Simulation summary

compound	symmetry	system	theory	remark	result	lab value
Cr4AlS8	F-43m	-	GGA-PBEsol	-	density of states within about 0.4 eV of the Fermi level 0.485 states/eV per atom; spin polarisation near the Fermi level -24.90 %; largest spin moment on one atom 0.262 μB	-
rhombohedral SbBP2	R3m	-	GGA-PBE	-	volume 19.4 Å³/atom	-
tetragonal Ag3Cu3N2	P-4m2	+1.5% axial strain along [110] at fixed cross-section	r²SCAN	-	theoretical smallest direct gap 0.743 eV	-
gamma-P3N5	Imm2	-2.4% uniaxial strain along [001]	GGA-PBEsol	-	static permittivity 10.5	P3N5 (amorphous): static permittivity 4.4 (film, 298 K, plasma-deposited, independent of frequency)
trigonal VW2PtS8	P3m1	1 GPa	LDA	-	density of states within about 0.4 eV of the Fermi level 0.367 states/eV per atom; largest spin moment on one atom 0.000 μB	-
rhombohedral RuCo2NiSi8	R3m	-	r²SCAN	-	volume 13.2 Å³/atom	-
rhombohedral Sb2SSeTe	R3m	-	r2SCAN+D4	doubtful	hole mass (harmonic mean over directions) 0.360 m_e	-
trigonal In2Ga3AlAs6	P3m1	-	LDA	-	volume 24.0 Å³/atom	-
tetragonal Fe3CoTe4	P-4m2	biaxially strained by -3% in the (001) plane	revTPSS	-	theoretical band gap 0.00 eV	-
rhombohedral ScInGa2O6	R3	under uniaxial strain of +1% in the [1-100] direction	GGA-PBEsol	-	lattice constant a 5.254 Å; lattice constant c 13.75 Å; density 6.032 g/cm³; mean distance to the nearest neighbour 1.970 Å; shortest distance from In to its first shell of neighbours 2.110 Å; longest distance from In to its first shell of neighbours 2.261 Å	-
orthorhombic ordered In0.5Ga0.5Te	I222	-	GGA-PBE	doubtful: the gap is so narrow that the bands may be crossed or inverted	theoretical band gap 0.09 eV	-
YNbO4	P21/c	-1.2% uniaxial strain along [001]	GGA-PBE	-	longest distance from Nb to its first shell of neighbours 2.061 Å; mean transverse strain 0.396 %	-
tetragonal HfGeTi2O8	P422	20 GPa	GGA-PBEsol	-	theoretical band gap 0.64 eV	-
ScSb	Fm-3m	at 16 GPa	PET-OMat-S (machine-learned potential)	-	volume 21.4 Å³/atom	-
In2ScAlN4	R3m	-1% biaxial strain in the (0001) plane	GGA-PBEsol	-	theoretical smallest direct gap 1.657 eV	-
YSc2Ga2N5	R3m	-	r²SCAN	-	energy of formation -1.29 eV/atom	-